Computed values

Crystal; Case; Method; Result
S-substituted monoclinic HfO2(-111) (6.9 S/nm² on O sites, starting from the bare surface); recoil ejection of Hf from the surface, kick along the outward normal to the Hf atom, which has 5 Hf-S bonds to the surface and lies 1.21 Å below the highest atom, 1.31 nm² cell at 0 K, one trajectory after a recoil of 16.09 eV, the departing fragment being the kicked atoms with any ligands that hung on them, less any that have broken away; r2SCAN molecular dynamics; "restoring force on the departing fragment at 109.37 fs 3.77 eV/Å; restoring force on the departing fragment at 133.37 fs 6.84 eV/Å; restoring force on the departing fragment at 232.68 fs -1.99 eV/Å"
initially bare monoclinic ZrO2(-111), then modified (O replaced by 2 F: 3.0 per nm²); recoil ejection of Zr from the surface, kick along the outward normal to the Zr atom, which has 4 Zr-O and 3 Zr-F bonds to the surface and lies 1.76 Å below the highest atom, 1.33 nm² cell at 0 K, one trajectory after a recoil of 20.15 eV, the departing fragment being the kicked atoms with any ligands that hung on them, less any that have broken away; r2SCAN molecular dynamics; "restoring force on the departing fragment at 8.31 fs 6.32 eV/Å; restoring force on the departing fragment at 17.41 fs 6.90 eV/Å; restoring force on the departing fragment at 25.9 fs 7.30 eV/Å; restoring force on the departing fragment at 37.77 fs 8.54 eV/Å; restoring force on the departing fragment at 54.16 fs 6.09 eV/Å; restoring force on the departing fragment at 77.91 fs 3.67 eV/Å"